Simulation summary

At the PBEsol level, amorphous Mo30Si45N25 (melt-quenched) (remark: a learned potential made the glass) shows a density of states at the Fermi level of 0.36 states/(eV atom).
At the r²SCAN level, a carbon-for-arsenic substitution (C_As) in CuAu-I ordered In₀.₅Ga₀.₅As (In and Ga in alternate (001) planes (the real alloy is mostly random), charge -1, C2v symmetry, local vibrational mode: the 3rd highest of 3) shows a fraction of the mode's kinetic energy localized on the defect's C atom of 0.96 and a tilt of the defect C atom's oscillation direction away from the c-axis of 90 deg.
According to PBEsol ΔSCF on r2SCAN+rVV10 geometries, a C atom (bonded to O and 2 C) of intact adsorbed acetone on dehydrated a-SiO₂ (strained, exposed Si sites, 1.4 free OH nm⁻²) (adsorption density 0.69 nm⁻²) (remark: not checked against measurements; one small patch, and a learned potential made the glass; the surface is metastable, as it has a lower form; at best metastable, as a reacted form is lower; less sure, as electrons probably drifted into a level that the hole pulls down) has a core-level C 1s binding-energy shift (relative to C bonded to O and 2 C in gaseous acetone) of 0.82 eV.
According to transition-state theory on HSE06-D3(BJ)//r2SCAN+rVV10 with a CCSD(T) cluster correction, the reaction H* + H* → H2(g) (recombinative desorption) at the two atoms of one dimer (Si-H and Si-H) on H-terminated Si(001)-(2×1) with one C atom in the nearest equivalent surface site not bonded to the reaction site (2.36 nm² slab cell) (remark: r2SCAN+rVV10 missed its lab check on barriers) has a log10 of the rate constant in s⁻¹ at 400 °C of -7.4, a log10 of the rate constant in s⁻¹ at 600 °C of -2.6, a log10 of the rate constant in s⁻¹ at 800 °C of 0.4 and a log10 of the rate constant in s⁻¹ at 1000 °C of 2.5.
At the r2SCAN+rVV10 level, the reaction OH* + tBuCOOH → O2CtBu* + H2O (tBuCOOH = pivalic acid) on amorphous Al2O3 with 7.2 OH per nm² (1.11 nm² cell) (remark: this method missed its lab check on barriers; one patch of a glass that a learned potential made; the slab has a lower form) shows a transition-state level, with the zero of energy at the separated reactants of -1.26 eV.
At the RPBE ΔSCF on r2SCAN+rVV10 geometries level, a C atom (bonded to H and 2 N; C-N 1.32 to 1.36 Å) of gaseous 1,2,4-triazole (single molecule in vacuum) shows a C 1s BE (vs. E_vac, one-point calibration to experiment) of 291.97 eV and a C 1s BE shift from C with 4 bonded H neighbors in CH₄ vapor of 1.13 eV.
According to PBE0-D3(BJ)//ωB97X-D3(BJ), the gas-phase reaction e + Ni(PF₃)₃ → PF₃⁺ + Ni(PF₃)₂ + 2e (remark: not checked against measurements) has a thermochemical reaction threshold ΔE(0 K) of 12.78 eV.
According to rev-vdW-DF2//r2SCAN+rVV10, the etch step CHF3(g) → CHF2 (on 3 Mo) + F (on 3 Mo) (CHF3 breaking its C-F bond) on clean Mo(110) (lateral cell area of 1.12 nm²) (remark: not checked against measurements) has a barrier height measured from the adsorbed state of 0.86 eV, a relative energy of the transition state, with the separated reactants as zero of 0.72 eV, a reverse barrier of 2.49 eV and an E_a,overall (largest rise from any state to a later one) of 0.86 eV.
At the B3LYP-D4/C-PCM with no outer waters level, the aqueous [Ta(HPO₄)(OH)₄(H₂O)]⁻ ion (octahedral, singlet, ligand bound by 1 phosphoryl O, protonated at phosphoryl O; ligand, in any protonation state: phosphate) shows a highest harmonic vibrational frequency of 3844 cm^-1.
According to transition-state theory on r2SCAN+rVV10, the reaction Ru(PhEt)(Et-chd) → Ru(PhEt)* + Et-chd (Ru(PhEt)(Et-chd) = (1-ethyl-1,4-cyclohexadiene)(ethylbenzene)ruthenium) on monoclinic ZrO₂(-111), hydroxylated (4.5 bridging OH per nm²) (1.33 nm² slab cell, gas phase at 10 Pa) (remark: not checked against measurements; a structure isn't fully relaxed; with estimated vibrations) has an E_a for desorption of the gaseous product (Arrhenius, 250 °C) of 0.51 eV, a log10 of the pre-exponential factor for product desorption in s⁻¹ at 250 °C of 14.8 and a log10 k_des (k_des in s⁻¹) for the gaseous product at 250 °C of 9.8.
According to ωB97M-V//ωB97X-D3(BJ), the gas-phase reaction SiFClBrI⁻ → SiFClI + Br⁻ (remark: not checked against measurements) has a reaction energy for dissociation at 0 K of 1.91 eV.
At the optB88-vdW//rev-vdW-DF2 level, H* + WF₆* → HF* + WF₅* on Si-terminated tetragonal WSi₂(112) (remark: this method puts whole depositions too far uphill) shows a reaction energy with each species adsorbed separately of 0.93 eV.
According to r²SCAN, an O atom (bonded to 3 Ga; 2.81 Å from the defect) at an O vacancy holding one H (charge +1; as H on metal; the missing O was bonded to 3 Ga; nearest metals Ga at 1.7 Å, Ga at 1.8 Å, Ga at 2.4 Å, Ga at 3.0 Å and Ga at 3.1 Å) in Ga₂O₃ in the amorphous phase (remark: such values missed their lab check; a learned potential made the glass; includes a lasting rearrangement of the glass) has a C_Q (e²qQ/h) of ¹⁷O of 4.08 MHz and a η (EFG) of 0.23.
According to r2SCAN + Boltzmann transport, Al₃Ir (P6₃/mmc) (remark: this method missed its lab check; the lattice has imaginary phonons at 295 K in one or more functionals) has a phonon-limited electrical resistivity along a at 673 K of 53.3 uOhm cm, a ρ_ph along the c axis at 673 K of 70.0 uOhm cm and a phonon-limited electrical resistivity at 673 K, averaged over directions of 57.9 uOhm cm.
According to PBEsol ΔSCF on r2SCAN+rVV10 geometries, a surface Cu atom (bonded to 9 Cu, and to Br of the adsorbate; level with the adsorbate-free surface's top heavy atom; one of 3 alike) beside reacted HBr (split into Br (on Cu) and H (on Cu)) on clean Cu(111) (adsorption density 1.14 nm⁻²) (remark: other products may be lower) has an E_B(Cu 2p3/2) (E_F = 0, calibrated to one experimental line) of 932.61 eV and an E_B(Cu 2p3/2) − E_B(substrate Cu 2p3/2) of -0.20 eV.
At the rev-vdW-DF2 on r2SCAN+rVV10 geometries level, the reaction Si-O + HF → Si-F + H-O of one molecule with one Si-O bond in Zn₂SiO₄ glass (at one 1.64 Å bond between the attacked Si (bonded to 4 O) and the leaving O (bonded to 1 Si and 2 Zn, at 108° and 125° to the bond), selected for its low transition state) (remark: not checked against measurements; a learned potential made the glass; other bonds change too; the search is unsure in glasses with a metal; the molecule is no longer intact at the start; includes a lasting rearrangement of the glass) shows an insertion energy of the intact molecule from the gas phase to a site beside the bond in the empty glass of -0.76 eV.
According to RPBE//rev-vdW-DF2, the reaction Co(cyclo[C(CHCH3)CHCHCHCH])(EtCp)* → Co(EtCp)* + cyclo[C(CHCH3)CHCHCHCH]* on Si-terminated CoSi2(111) (remark: this method puts whole depositions too far uphill) has a reaction energy with each species adsorbed separately of -0.83 eV.
At the vdW-DF2 level, TiCl₄(ads) on clean Ru(0001) (molecular adsorption, coverage 0.99 nm⁻²) shows a shortest adsorbate–surface Ti–Ru distance of 2.25 Å.
According to transition-state theory on r2SCAN-D4//PBE0-D3(BJ), the gas-phase reaction Li(NEt2) → LiH + EtN=CHMe (remark: not checked against measurements; the saddle lies below the separated products) has a base-10 logarithm of the high-pressure limiting rate constant (in s⁻¹) at 200 °C of 2.3, a base-10 logarithm of the high-pressure limiting rate constant (in s⁻¹) at 300 °C of 5.1 and a base-10 logarithm of the high-pressure limiting rate constant (in s⁻¹) at 400 °C of 7.0.
According to r2SCAN+rVV10, the reaction N(surface) + H2O(g) + 1/2 H2(g) → O(surface) + NH3(g) on initially bare cubic TaN(100), after replacing 7.8 N per nm² by O (lateral cell area of 0.77 nm²) (remark: not checked against measurements; a rebuilt layer, which a real surface needn't reach; the starting surface has a lower form) has an average ΔE of reaction over the coverage range from zero to the present coverage of -1.16 eV and a mean reaction energy between 5.2 nm⁻² and this coverage of -1.42 eV.
At the CCSD(T)//ωB97X-D3(BJ) level, the gas-phase ion-pair formation e⁻ + MoMeF3 → MoF3⁻ + CH3⁺ + e⁻ (remark: not checked against measurements; a ground state's spin is unsure) shows a thermochemical reaction threshold ΔE(0 K) of 10.78 eV.
According to ωB97M-V/C-PCM//B3LYP-D4, NH₃ attack in aqueous solution that breaks the Si–Si bond of the silicon model compound SiH₃-SiH₃ (extra explicit H2O: 3, etchant: 1 mol/L, pathway: direct, no adduct) (remark: this method missed its lab check; no saddle was found, so a constrained structure stands in for it) has a G_rel of the first TS (Si-N forming, Si-Si breaking) at 25 °C, referenced to the free reactants of 147.0 kJ mol⁻¹.
At the r2SCAN+rVV10 level, Ca,O-codoped wurtzite AlN with 4.17% of the cation sites occupied by Ca and 4.17% of the anion sites by O (fully relaxed, single Al₄₆Ca₂N₄₆O₂ SQS) shows a static dielectric tensor component ε_11 = ε_22 at constant strain (3 ∥ c) of 7.88 and a κ_33 (static, fixed strain) of 9.51.
At the rev-vdW-DF2//r2SCAN+rVV10 level, the etch step *WO + *Cl → WOCl(g) (the W is an adatom, and takes Cl from the terrace) on W(110) at a terrace loading of 0.9 Cl/nm² (lateral cell area of 1.13 nm²) (remark: not checked against measurements; the open-shell product is less sure) shows an energy of reaction with the products at infinite separation of 6.08 eV, an energy change on desorption of the gaseous product of 5.17 eV and a product desorption energy from the most stable adsorption geometry found of 6.63 eV.
At the HSE06 level, Fe on Ga's site with added H near the interface of amorphous SiO2 on amorphous InGaZnO4 (model 2) (4.1 Å into the amorphous InGaZnO4 from interface 1) (remark: one site in one model; not checked against measurements) shows a binding energy of H relative to a free H atom (positive if bound), charge state +1 before and after binding of 4.84 eV, an E_b(H) at E_F = midgap of a-InGaZnO₄ (vs. free H atom, E_b > 0 means bound) of 4.19 eV and an E_bind of H (isolated-atom reference, positive = stable against loss of the atom), E_F at the amorphous InGaZnO₄ CBM of 2.88 eV.
At the r2SCAN+rVV10 level, hexafluorobutadiene adsorbed on β-Si3N4(0001) with 6.0 NH2 and 6.0 NH per nm² (molecular adsorption, coverage 0.67 nm⁻²) shows a net charge of the adsorbed species by Bader partitioning of -0.04 e and a vacuum level shift upon adsorption of 0.08 eV.
According to optB88-vdW//rev-vdW-DF2, TiCpCl2 adsorbed on Al-terminated Al3Ti(110) (remark: the same calculation in rev-vdW-DF2 missed its lab check) has an E_form using solid Ti and CH₄, HCl and H₂ gases as references of 0.58 eV.
At the r2SCAN+rVV10 + transition-state theory with a kT/h prefactor level, a Si-centred dangling bond with mixed Si₂O back-bonding near SiO₂ on Si-strained Si₀.₇₅Ge₀.₂₅(001) (0.7 Å into the Si0.75Ge0.25 from interface 2, total charge 0, reaction: Si-H + H′2 → Si-H′ + HH′) (remark: one path at one site in one model; the products have a lower arrangement; the same calculation in HSE06 missed its lab check) shows a base-10 logarithm of the reverse rate constant (s⁻¹) including zero-point energy at 125 °C of -3.2 and a base-10 logarithm of the reverse rate constant (s⁻¹) including zero-point energy at 400 °C of 3.6.
According to PBE0-D3(BJ)//ωB97X-D3(BJ), gas-phase GeF(OH)₃ fragmentation yielding GeF(OH)₂ and OH (remark: not checked against measurements) has a bond dissociation energy (BDE) at 0 K of 4.26 eV.
At the r2SCAN on r2SCAN+rVV10 geometries level, a surface Si atom (bonded to 4 Ni and Si, and to F of the adsorbate; 0.1 Å above the adsorbate-free surface's top heavy atom) beside reacted HF (split into F (on Si) and H (on Si)) on bare NiSi(010), in the setting Pnma, whose b is the shortest axis (coverage 0.89 per nm²) (remark: the thin slab distorts; the surface is metastable, as it has a lower form; other products may be lower) shows a Bader charge on Si in the ground state of 1.07 e and a q_Bader(Si) with the core hole (hole charge included) of 0.41 e.
At the r²SCAN level, an O atom (bonded to 2 In and 2 Ga at 1.86 to 2.19 Å) in amorphous InGaZnO4 of low density (4.75 g/cm³) (defect-free, quenched sample 5) (remark: such values missed their lab check; a learned potential made the glass; the sign means little, as η is near 1) shows a C_Q (e²qQ/h) of ¹⁷O of -2.32 MHz and a η (EFG) of 0.92.
At the HSE06 level, P on Si's site in HfSiO4 (I41/amd) (net spin 0 μB at charge +1 and 1 μB at charge 0) (remark: one charge is never the lowest (negative U); such values missed their lab check) shows a Franck–Condon energy E_FC in final charge state +1, from the ground-state geometry of initial charge state 0 of 3.15 eV, a Huang-Rhys parameter for charge state +1, from the relaxed geometry of charge state 0 of 66, a ħω_eff, charge state q = +1, along the +1/0 configuration coordinate of 45 meV, a ħω_eff, charge state q = 0, along the +1/0 configuration coordinate of 45 meV and a luminescence band width at 0 K for capture of a hole by the defect with charge 0 of 0.86 eV.